Calculations on a (112)-oriented Ba4Bi2O surface (space group I4mm, no. 107) with r2SCAN+rVV10 yield a surface energy of 0.64 J/m². With r2SCAN+U, we obtain for a (10-2)-oriented Cu2Ta4O11 surface (space group Cc, no. 9) a surface energy of 1.02 J/m². With DFT (r2SCAN), we obtain for a (0001)-oriented Co2Al2Si surface (space group P-3m1, no. 164) (treated as non-magnetic) a surface energy of 1.99 J/m². Calculations on the (10-14) face of NaSnCl3 (sodium tin trichloride) (space group R3c, no. 161) with r2SCAN+rVV10 yield a surface energy of 0.23 J/m².